{"compound": "ZnF2(110) slab with one more ZnF2 unit", "system": "reaction Zn* + PMe3(g) → Zn(PMe3)* at the added Zn atom (originally bonded to 5 F), 1.65 nm^2 surface supercell", "method": "ωB97M-V//r²SCAN+rVV10", "remark": "not checked against measurements; a state may be metastable", "energy change on ligand uptake [eV]": -1.88}
{"compound": "a-InGaZnO4", "system": "In atom (bonded to 4 O; to 5 O without the defect; 2.57 Å from the defect) at an O vacancy (charge +2; the missing O was bonded to 1 In, 1 Ga and 2 Zn; nearest metals Zn at 2.2 Å, Zn at 2.4 Å, Ga at 2.5 Å, In at 2.6 Å and Ga at 3.5 Å)", "method": "HSE06 on r²SCAN geometries", "remark": "such values missed their lab check, which had only other elements; a learned potential made the glass", "¹¹⁵In NMR quadrupolar coupling parameter C_Q [MHz]": -379}
{"compound": "4H-silicon carbide", "system": "W-for-Si substitution, 4H polytype, quasi-cubic silicon site, q = +1, 1 unpaired spin, without phonon-carrier scattering, defect density 1e20 cm⁻³, orientation-averaged", "method": "PBEsol (partly with r²SCAN force constants) + T-matrix and Boltzmann transport", "remark": "the same calculation in r2SCAN missed its lab check on dopants that give free carriers; the defect's scattering is probably a little low; leaves out scattering by the defect's spin or reorientation; rough, as its electronic state depends on the k-points; the force constants are rough; sensitive to a small gap between the defect's levels", "lattice thermal conductivity at 300 K with a boundary scattering length of 20 nm [W/m·K]": 23.1, "lattice thermal conductivity at 300 K with a boundary scattering length of 100 nm [W/m·K]": 44.1, "lattice thermal conductivity at 300 K with a boundary scattering length of 1000 nm [W/m·K]": 60.5}
{"compound": "gallium arsenide", "space_group": "F-43m", "system": "Bi substituting for As at the As core of an intrinsic (vacancy-type) Frank partial, b = 1/3⟨111⟩, ξ = ⟨110⟩, SF plane (111), best core geometry from the search, supercell length 16.0 Å per defect along the line", "method": "DFT-r2SCAN", "dNN(Bi) at the dislocation core, q = 0 [Å]": 2.69, "Löwdin atomic charge of Bi at the dislocation core (defect charge state 0) [e]": 0.25, "lowest-energy site to core center distance (q = 0) [Å]": 1.4, "excess Voronoi volume of its most stable site in the clean dislocation core, for charge state 0 [%]": 12.4}
{"compound": "bilayer WSi2N4 with parallel layers, slid halfway from AbBcBbA BcCaCcB toward AbBcBbA CaAbAaC stacking", "system": "biaxial strain ε = +2%, site order: bottom to top, uppercase = anion", "method": "r²SCAN+rVV10", "remark": "not checked against measurements", "stacking energy relative to AbBcBbA BcCaCcB [meV per unit cell]": 14.85, "perpendicular distance between facing atomic planes of neighbouring layers [Å]": 3.080}
{"compound": "amorphous Ga-Zn mixed oxide with a molar Ga-to-Zn ratio of 2:1", "system": "O atom (bonded to 2 Ga and 1 Zn; 2.64 Å from the defect) at interstitial H (charge -1; as a hydroxyl; nearest metals Ga at 2.4 Å, Ga at 2.4 Å, Ga at 2.6 Å, Ga at 2.9 Å and Ga at 3.0 Å)", "method": "DFT-r2SCAN", "remark": "not checked against measurements; a learned potential made the glass; metals trap two of the electrons; includes a lasting rearrangement of the glass; without the cell's charged background, about 0.2 eV higher per unit of positive charge; with the core hole its sign may differ", "ΔEB(O 1s, initial state) with respect to the pristine-film O average [eV]": -0.06, "initial-state oxygen 1s core-electron binding energy minus that of the same atom without the defect [eV]": -0.05}
{"compound": "the reaction Ti(CH3)Cl3* + AlCl3* → Ti(CH3)Cl2* + AlCl4* on Al-terminated Al3Ti(110)", "method": "optB88-vdW//rev-vdW-DF2", "remark": "this method puts whole depositions too far uphill", "reaction energy relative to isolated adsorbed species, without coadsorbate interactions [eV]": 0.73}
{"compound": "α-cristobalite SiO2(101) with a single-silanol density of 4.9 nm⁻²", "system": "reaction O-SiHCl2* + OH → O-SiCl2* + H2O (hydrogen abstraction by a radical; following O-H* + SiHCl3 → O-SiHCl2* + HCl; the grafted Si is bonded to one O of the surface), slab area 1.63 nm² per cell", "method": "r²SCAN+rVV10", "remark": "not checked against measurements; a higher saddle may lie on the way; depends by tenths of an eV on whether the radical is hydrogen-bonded; depends on whether the radical takes a hydrogen bond; the saddle covers only a later part of the step", "energy barrier from the path's initial state [eV]": 1.14, "relative energy of the TS (separated reactants = 0) [eV]": -0.52}
{"compound": "ordered Mg0.5Zn0.5Se", "space_group": "P-4m2", "system": "Ir-for-Mg substitution, ordered structure, atoms exchanged with the bulk elements", "method": "r²SCAN+rVV10 with HSE06 band edges", "remark": "not checked against measurements", "defect formation enthalpy with the Fermi energy at midgap [eV]": 4.94, "q minimizing the formation energy E_f(q) at EF = Eg/2 above the VBM [e]": 0.00}
{"compound": "the fourth transition state in the aqueous cleavage of the Si-O bond of SiF3-OHf(OH)3 (a cluster model of a silicate of Hf) by F⁻", "system": "3 further explicit waters, etchant at 1 mol/L, associative path; at this point: Si-O breaks", "method": "ωB97M-V/SMD//B3LYP-D4", "Si–O(leaving group) Wiberg bond index": 0.07, "IAO atomic charge at the Si centre [e]": 2.03, "leaving-oxygen IAO charge [e]": -0.90}
{"compound": "gaseous HfCl3(dmp)", "system": "name: trichloro(3-dimethylaminopropyl)hafnium", "method": "G0W0@ωB97X-D3(BJ)//ωB97X-D3(BJ)", "remark": "not checked against measurements", "binding energy of occupied level 25 counted down from the HOMO, degenerate levels counted once [eV]": 29.8}
{"compound": "the gas-phase dissociative electron attachment e⁻ + RuH(hfac)(CO)2 → Ru(hfac)(CO)2⁻ + H", "system": "hfac: hexafluoroacetylacetonato", "method": "B2GP-PLYP-D3(BJ)//ωB97X-D3(BJ)", "remark": "not checked against measurements", "minimum energy thermochemically required for the reaction at 0 K [eV]": -0.23}
{"compound": "product complex of the gas-phase ligand exchange Ni(acac)2 + Al(CH3)2Cl → Ni(acac)Cl + Al(acac)(CH3)2", "system": "triplet; acac: acetylacetonate", "method": "PW6B95-D3(BJ)//ωB97X-D3(BJ)", "remark": "not checked against measurements; a ground state's spin is unsure", "H − H(separated reactants) at 298 K [kJ mol⁻¹]": -143.6}
{"compound": "bare (010) β-Ga2O3", "system": "C atom (in C4F5; bonded to 2 F and C, and to Ga of the surface) of reacted hexafluorobutadiene (split into F (on Ga) and C4F5 (on Ga and O)), coverage 0.73 × 10¹⁴ cm⁻²", "method": "HSE06 ΔSCF on r²SCAN+rVV10 geometries", "remark": "its lab check passed, but had no case like this; the surface is metastable, as it has a lower form; other products may be lower", "BE(C 1s) relative to E_vac of the surface prior to adsorption (single-line experimental calibration) [eV]": 294.00}
{"compound": "H transfer to the surface (SiH3Cl* → SiH2Cl* + H*) on the Si-terminated Mo3Si(110) slab with a preadsorbed F layer of 17.7 atoms nm⁻²", "system": "cell cross-section 1.35 nm^2", "method": "r²SCAN+rVV10//rev-vdW-DF2", "remark": "not checked against measurements; the surface itself rearranges", "reaction energy relative to isolated adsorbed species, without coadsorbate interactions [eV]": 1.77}
{"compound": "cyclo[CH(O)CHCHCHCH]_ads → Cp_ads + O_ads on the (100) facet of Ir", "method": "r²SCAN+rVV10//rev-vdW-DF2", "remark": "not checked against measurements", "reaction energy relative to isolated adsorbed species, without coadsorbate interactions [eV]": -0.75}
{"compound": "zinc blende boron nitride", "system": "B antisite on the N site, charge 0, spin 1, about Cs symmetry, nucleus: B with 4 N at 1.56 to 1.57 Å, 3.97 Å from the atom with the most spin, mean of 4 alike", "method": "DFT-HSE06", "remark": "the ground state is unsure; in a test radical the isotropic part was over 25% off the all-electron value", "smallest-magnitude principal value of the ¹¹B hyperfine tensor [MHz]": 3.52, "intermediate-magnitude principal value of the ¹¹B hyperfine tensor [MHz]": 3.67, "largest-magnitude principal value of the ¹¹B hyperfine tensor [MHz]": 6.85, "core contribution to A_iso(¹¹B) [MHz]": -0.74}
{"compound": "gas-phase abstraction Ni(N,N,N',N'-tetramethylethylenediamine)Cl2 + O → Ni(CH3N(CH3)CH2CHN(CH3)CH3)Cl2 + OH", "system": "tmeda: tetramethylethylenediamine", "method": "ωB97X-D3(BJ)", "remark": "spin-contaminated", "entropy change of the reaction at 298 K and 1 bar [J/(mol K)]": 40.8, "zero-point vibrational energy contribution to the heat of reaction [kJ mol⁻¹]": -14.4}
{"compound": "dissociation of adsorbed CH3CH2I into adsorbed C2H5 and I on CO-precovered Ru(0001) (9.8 CO per nm²)", "system": "cell cross-section 1.02 nm^2", "method": "optB88-vdW//rev-vdW-DF2", "remark": "the same calculation in rev-vdW-DF2 missed its lab check on clean surfaces' barriers; any barrier to entering the layer is left out", "ETS relative to the gas-phase reactant [eV]": -0.66}
{"compound": "a single Pt adatom at a close-packed step of Al(100)", "method": "RPBE", "relative energy of the lower-edge step site (terrace = 0) [eV]": -1.896}
{"compound": "aqueous cleavage of the Ge-O bond of Ge(GeH3)3-OGeH3 (a cluster model of germanium's native oxide) by F⁻", "system": "3 extra explicit H2O, [etchant] = 1 M, associative pathway", "method": "PBE0-D3(BJ)/SMD//B3LYP-D4", "remark": "this method missed its lab check; the change with temperature is unreliable; rough, as its top isn't a saddle", "log10 of the Eyring rate constant per bond (s⁻¹) at 80 °C and 1 M etchant": -1.3}
{"compound": "Hf_Ta substitutional defect in amorphous Ni50Ta50", "system": "site average", "method": "PBEsol on r²SCAN geometries", "remark": "not checked against measurements; a learned potential made the glass; only 2 sites gave a value", "substitutional formation energy referenced to bulk Hf and bulk Ta [eV]": 0.01}
{"compound": "Al4Sb3As", "space_group": "P-43m", "system": "Ir on Al's site, an ordered alloy", "method": "r²SCAN+rVV10", "remark": "this charge state isn't settled", "iridium Bader net charge at a total defect charge of 0 [e]": -0.56, "iridium Bader net charge at a total defect charge of -1 [e]": -0.60}
{"compound": "Ge–Ge oxidation by H2SO5(aq) in the Ge(GeH3)(OH)2-GeH3 cluster model of Ge", "system": "stepwise oxidation mechanism, with 3 additional explicit waters, etchant as a preformed complex at 1 M", "method": "ωB97M-V/SMD//B3LYP-D4", "remark": "this method missed its lab check; the change with temperature is unreliable; probably too high, as this functional overestimates saddles with a long O-O bond; ωB97M-V's barriers for Ge and SiGe are far above those from measured etch rates", "Gibbs free energy barrier at 80 °C (largest rise from the reactants or any preceding minimum) [kJ mol⁻¹]": 112.5, "log10 of the Eyring rate constant per bond (s⁻¹) at 80 °C and 1 M preassociated etchant": -3.8, "Gibbs free energy barrier at 130 °C (largest rise from the reactants or any preceding minimum) [kJ mol⁻¹]": 121.9, "log10 of the Eyring rate constant per bond (s⁻¹) at 130 °C and 1 M preassociated etchant": -2.9}
{"compound": "anatase TiO2:Zn,Sb (1 Zn and 2 Sb at Ti sites, 16-formula-unit cell)", "system": "lowest in energy of the arrangements tried, cell shape and volume relaxed, space group C2, parent anatase cell axes with a ≤ b", "method": "r²SCAN+rVV10", "remark": "not checked against measurements", "a-axis length [Å]": 3.798, "unit cell parameter b [Å]": 3.798, "c-axis lattice constant [Å]": 9.643, "volume per f.u. [Å^3]": 34.78}
{"compound": "aqueous conversion of [Hf(C2H4NO2)(OH)2(H2O)3]⁺ (pentagonal bipyramidal, singlet, ligand bound by 1 amine N and 1 carboxyl O) to [Hf(C2H5NO2)(OH)3(H2O)]⁺ (octahedral, singlet, ligand bound by 2 carboxyl O, protonated at amine N)", "system": "balanced by liquid water; ligand, in any protonation state: glycinate", "method": "r²SCAN-D4/SMD//B3LYP-D4 with no outer waters", "remark": "not checked against measurements", "standard Gibbs energy difference (products − reactants) at 25 °C [kJ mol⁻¹]": 1.0}
{"compound": "[Cr(H3SiO4)2(H2O)4]+ in water", "system": "octahedral, quartet, ligand bound by 2 O, protonated at O ×6; ligand, in any protonation state: silicate", "method": "ωB97M-V/SMD//B3LYP-D4 with no outer waters", "partial charge on Cr from IAO population analysis [e]": 1.55, "mean q_IAO per H3SiO4 ligand [e]": -0.57, "⟨q_IAO⟩ of the H₂O ligands [e]": 0.15, "IAO partial charge of the most positively charged hydrogen atom [e]": 0.442, "spin population at the Cr center": 2.88}
{"compound": "TiN(111)/Hf0.5Zr0.5O2/TiN(111) heterostructure with an orthorhombic Hf0.5Zr0.5O2 layer", "system": "N atom (bonded to 6 Ti at 2.13 to 2.17 Å; 3.0 Å from the defect's centre; 3.5 Å into the electrode from the electrode's outer plane that the polarization points towards) at O on N's site (3.5 Å into the electrode from the electrode's outer plane that the polarization points towards) in a stack", "method": "PBEsol ΔSCF on r²SCAN geometries", "remark": "atoms' shifts narrowly missed their lab check; one small model of the interface; the stack's own moments are left out", "N 1s core-level shift (CLS) referenced to the same atom in the defect-free cell [eV]": 0.05, "N 1s chemical shift due to initial-state effects, relative to the same atom in the defect-free system [eV]": 0.04, "final-state (screening) contribution to the N 1s binding energy shift relative to the same atom in the defect-free structure [eV]": 0.01}
{"compound": "α-quartz germanium dioxide", "system": "Al-for-Ge substitution adjacent to a Si-for-Ge substitution, charge 0, spin 1/2, about C1 symmetry, nucleus: Ge with 4 O at 1.72 to 1.82 Å, 1.82 Å from the atom with the most spin", "method": "PBEsol on HSE06 geometries", "remark": "HSE06, which gave the structure, may spread the hole too far; the isotropic part lacks core polarization", "isotropic ⁷³Ge hyperfine constant [MHz]": 11.6, "⁷³Ge axial hyperfine parameter b (defined by A∥ = a + 2b) [MHz]": 0.25}
{"compound": "In-doped wurtzite CdS (P6₃mc) with In on 2.78% of the Cd sites (5.5×10²⁰ cm⁻³)", "system": "ordered neutral dopants, r2SCAN+rVV10 lattice parameters of the pristine host, spin-orbit coupling neglected", "method": "HSE06 on r²SCAN geometries", "remark": "not checked against measurements", "valence-band shift ΔEv relative to the undoped crystal, aligned at the host cores [eV]": -0.031, "Bloch spectral weight of the VB edge [%]": 97, "percentage contribution of indium to the valence band maximum (VBM) [%]": 0.2, "conduction-band shift ΔEc relative to the undoped crystal, aligned at the host cores [eV]": -0.153, "CBM spectral weight [%]": 97, "In contribution to the conduction band minimum [%]": 5.3}
{"compound": "amorphous In-Zn oxide (In:Zn = 1:2)", "system": "In atom (bonded to 4 O and 1 H; to 5 O without the defect; 2.11 Å from the defect) at interstitial H (charge -1; as H on metal; nearest metals Zn at 1.8 Å, In at 2.0 Å, In at 2.1 Å, Zn at 2.9 Å and Zn at 2.9 Å)", "method": "LAK on r²SCAN geometries", "remark": "such values missed their lab check, which had only other elements; a learned potential made the glass; usually not the lowest form at this charge; includes a lasting rearrangement of the glass", "¹¹⁵In NMR quadrupolar coupling parameter C_Q [MHz]": -259}
{"compound": "a 4-atom Co cluster on bare CoSi2(111), ending in a Si-Co-Si trilayer", "system": "lowest flat-lying form", "method": "r²SCAN+rVV10", "remark": "the flat form isn't level", "shortest intracluster Co–Co distance [Å]": 2.41, "d_min to surface Si [Å]": 2.24, "Bader net charge on the supported cluster (positive = electron-deficient) [e]": -0.47, "net spin magnetization of the cluster by Hirshfeld partitioning [Bohr magnetons]": 6.1, "E_adh (vs. isolated cluster at its as-adsorbed geometry, positive if bound) [eV]": 14.70}